Computed values

intermetallic Mg₄IrPtIn₂ (P6̄m2, no. 187) by PET-OMat-S (machine-learned potential) → B0 83 GPa
TaNb3SbN3 (Cm) by PET-OMAD-S (machine-learned potential) → B0 139 GPa
BeCd4Se2Te3 (Cm) by r2SCAN meta-GGA → calculated smallest valence-to-conduction band gap at the same k-point 1.097 eV
hafnium zirconium nickel boride HfZrNi₄B₄ (Cmmm, no. 65), +2.4% shear strain between [001] and [010] by r2SCAN meta-GGA → DOS near EF (about ±0.2 eV) 0.513 states/eV per atom, energy difference ΔE with respect to the unstrained lattice 3.135 meV atom⁻¹, shear component of the stress tensor 4.187 GPa
intermetallic TiAu₂Ga (Fm3̄m, no. 225) by PET-OMAD-S (machine-learned potential) → lowest q = 0 optical phonon frequency ν_opt (minus sign if imaginary) 82.95 cm^-1
zirconium indium carbide Zr₂InC (R3m, no. 160) by DFT-LDA (remark: doubtful: it includes the strain energy of another functional's geometry) → formation energy -0.8 eV per atom
francium cesium platinum hydride FrCsPtH₂ (Cmcm, no. 63) by PET-MAD-S 1.6 (machine-learned potential) (remark: doubtful: it relaxed to a cell whose proportions differ from the given one's by over 8%) → Hill-averaged shear modulus GH 5.96 GPa, modulus of elasticity (Hill average) 14.27 GPa, max. Γ phonon freq. (computed cell) 2032 cm^-1, Poisson's ratio (Hill) 0.196, speed of sound (longitudinal, polycrystalline) 1.566 km s⁻¹, polycrystalline transverse sound velocity 0.963 km s⁻¹
Cs2KRuH6 (Fm-3m) by r2SCAN+rVV10 (remark: doubtful: the run may have ended in a false, metastable or unconverged electronic or spin state) → DOS near EF (about ±0.2 eV) 0.770 states/eV per atom, spin polarisation near the Fermi level -100 %